Computed values

When a sheet of TaSSe (two monolayers stacked with a 180° twist, selenium above sulfur) is calculated with r²SCAN (remark: doubtful), the electron work function is 5.86 eV.

When a sheet of Cd2PCl is calculated with DFT-LDA (remark: doubtful), the electron work function is 4.91 eV.

When a sheet of SiTe₂ is calculated with GGA-PBEsol, the electron work function is 4.81 eV.

We ran DFT-LDA on a sheet of Ti2Te2P (two layers, turned 180°, Te over Te) and found that its electron work function is 5.19 eV.

We ran PBE+D3(BJ) on a sheet of NbS₂ (bilayer, parallel stacking, S above a hollow site) and found that its electron work function is 6.06 eV.

We ran r2SCAN+rVV10 on a sheet of TaS₂ (two monolayers stacked with a 180° twist, sulfur above tantalum) and found that its electron work function is 5.13 eV.

When a sheet of CoO2 (two layers, parallel, O over Co) is calculated with r2SCAN+rVV10, the electron work function is 8.11 eV.

When a sheet of TiSe₂ is calculated with r²SCAN, the electron work function is 5.41 eV.

When a sheet of VS₂ (bilayer, 180° twist, S on top of S) is calculated with r²SCAN, the electron work function is 5.59 eV.

When a sheet of VSSe (two layers, turned 180°, Se over V) is calculated with DFT-LDA (remark: doubtful), the electron work function is 5.74 eV.

We ran PBE+D3(BJ) on a sheet of TiS₂ (bilayer, parallel stacking, S over S) and found that its electron work function is 5.80 eV.

We ran optB86b-vdW on a sheet of HfSTe (bilayer, 180° twist, Te on top of Te) and found that its electron work function is 4.94 eV.